[r²SCAN+rVV10] hexagonal boron nitride, Pt(i) (remark: this charge state isn't settled): distance from the Pt atom to its nearest neighbour, N (charge +2) = 2.37 Å
[DD-RSH-CAM] alpha-trisilicon tetranitride, Pt(Si), 6c Wyckoff site, 4 N neighbors, mean distance 1.74 Å: distance from the Pt atom to its nearest neighbour, N (charge +2) = 1.82 Å, displacement of the Pt atom from the lattice site (charge +2) = 0.33 Å, distance from the Pt atom to its nearest neighbour, N (charge +1) = 1.84 Å, displacement of the Pt atom from the lattice site (charge +1) = 0.34 Å, distance from the Pt atom to its nearest neighbour, N (charge 0) = 1.85 Å, displacement of the Pt atom from the lattice site (charge 0) = 0.38 Å